Computed values

Sn2CGe (space group P3m1) | PET-MAD-S 1.6 (machine-learned potential) (remark: without LO-TO splitting) | maximum zone-center phonon frequency (no LO-TO splitting) 586 cm^-1
MoAl (space group Cmmm) | PET-OMAD-S (machine-learned potential) (remark: without LO-TO splitting) | maximum zone-center phonon frequency (no LO-TO splitting) 363 cm^-1
Hf2WAl3 (space group R-3m) | HISS (remark: without LO-TO splitting) | maximum zone-center phonon frequency (no LO-TO splitting) 498 cm^-1
MgZn3Se4 (space group Pm) | r2SCAN (remark: without LO-TO splitting) | maximum zone-center phonon frequency (no LO-TO splitting) 303 cm^-1
TiZrPtS6 (space group P3m1) | HSE06+D3(BJ) (remark: without LO-TO splitting) | maximum zone-center phonon frequency (no LO-TO splitting) 397 cm^-1
In3BP2As2 (space group Amm2) | HSE06 (remark: without LO-TO splitting) | maximum zone-center phonon frequency (no LO-TO splitting) 561 cm^-1
MgPbSe2 (space group Pmn21) | LDA (remark: without LO-TO splitting) | maximum zone-center phonon frequency (no LO-TO splitting) 301 cm^-1
ZnInGe3 (space group Cm) | HSE06 (remark: without LO-TO splitting) | maximum zone-center phonon frequency (no LO-TO splitting) 241 cm^-1